gas-phase dissociative ionization e⁻ + GaH2(NEtMe) → GaH(NEtMe)⁺ + H + 2 e⁻
functional: ωB97M-V//ωB97X-D3(BJ)
remark: not checked against measurements
minimum energy thermochemically required for the reaction at 0 K: 9.73 eV

gas-phase EI fragmentation SiH2Br + e⁻ → [SiH2]⁺ + Br + 2e⁻
functional: r2SCAN-D4//ωB97X-D3(BJ)
remark: not checked against measurements
minimum energy thermochemically required for the reaction at 0 K: 12.27 eV

dissociative ionization of gaseous V(CF3)Cl3 by electron impact to give rearranged V(CF3)Cl2⁺, neutral Cl and 2 outgoing electrons
functional: ωB97M-V//ωB97X-D3(BJ)
remark: not checked against measurements
minimum energy thermochemically required for the reaction at 0 K: 11.25 eV

gas-phase dissociative electron attachment e⁻ + BH(OtBu) → BH + OtBu⁻
functional: CCSD(T)//ωB97X-D3(BJ)
remark: not checked against measurements
minimum energy thermochemically required for the reaction at 0 K: 3.18 eV

the gas-phase ion-pair formation e⁻ + c-C5HF7 → C5HF6⁺ (SMILES F[C]1C(F)=CC(F)(F)C1(F)F) + F⁻ + e⁻, parent molecule: 1,3,3,4,4,5,5-heptafluorocyclopentene
functional: B2GP-PLYP-D3(BJ)//ωB97X-D3(BJ)
remark: not checked against measurements
minimum energy thermochemically required for the reaction at 0 K: 9.89 eV

the gas-phase dissociative electron attachment e⁻ + InMePh → InPh + CH3⁻
functional: ωB97M-V//ωB97X-D3(BJ)
remark: not checked against measurements
minimum energy thermochemically required for the reaction at 0 K: 1.04 eV

the gas-phase dissociative electron attachment e⁻ + RhCp(CNMe) → Rh(CNMe) + Cp⁻, CNMe: methyl isocyanide
functional: B2GP-PLYP-D3(BJ)//ωB97X-D3(BJ)
remark: not checked against measurements; a ground state's spin is unsure
minimum energy thermochemically required for the reaction at 0 K: 1.11 eV

F-loss channel forming Ni(OH)⁻ in DEA to gaseous NiF(OH)
functional: PBE0-D3(BJ)//ωB97X-D3(BJ)
remark: not checked against measurements; a ground state's spin is unsure
minimum energy thermochemically required for the reaction at 0 K: 3.98 eV

the gas-phase dissociative ionization e⁻ + Mo(tBu)F5 → Mo(tBu)F4⁺ (as loosely held pieces) + F + 2 e⁻
functional: ωB97M-V//ωB97X-D3(BJ)
remark: not checked against measurements
minimum energy thermochemically required for the reaction at 0 K: 11.09 eV

electron-induced dipolar dissociation of gaseous CH2CHO into O⁻ and C2H3⁺, parent molecule: vinoxy radical
functional: CCSD(T)//ωB97X-D3(BJ)
remark: not checked against measurements
minimum energy thermochemically required for the reaction at 0 K: 12.60 eV

Br-loss channel forming WO⁻ in DEA to gaseous WOBr
functional: CCSD(T)//ωB97X-D3(BJ)
remark: not checked against measurements; some of this molecule's thresholds have a large triples correction
minimum energy thermochemically required for the reaction at 0 K: 2.79 eV

gas-phase dissociative ionization e⁻ + NEt3 → NEt2 + C2H5⁺ + 2 e⁻, parent molecule: triethylamine
functional: B2GP-PLYP-D3(BJ)//ωB97X-D3(BJ)
remark: this method's mean absolute error is over its lab check's limit
minimum energy thermochemically required for the reaction at 0 K: 11.14 eV

the gas-phase dissociative ionization e⁻ + ZrCpMe3 → ZrMe3⁺ + Cp + 2 e⁻
functional: B2GP-PLYP-D3(BJ)//ωB97X-D3(BJ)
remark: not checked against measurements
minimum energy thermochemically required for the reaction at 0 K: 10.92 eV

the gas-phase dissociative electron attachment e⁻ + nOctSH → CH2CH2CH2CH2CH2CH2SH⁻ (rearranged) + C2H5, parent molecule: 1-octanethiol
functional: ωB97M-V//ωB97X-D3(BJ)
remark: not checked against measurements
minimum energy thermochemically required for the reaction at 0 K: 1.17 eV

H⁻ + Li channel in DEA to gaseous LiH
functional: ωB97M-V//ωB97X-D3(BJ)
remark: not checked against measurements
minimum energy thermochemically required for the reaction at 0 K: 1.74 eV

electron-induced dipolar dissociation of gaseous SnF3Br into Br⁻ and SnF3⁺
functional: CCSD(T)//ωB97X-D3(BJ)
remark: not checked against measurements
minimum energy thermochemically required for the reaction at 0 K: 9.94 eV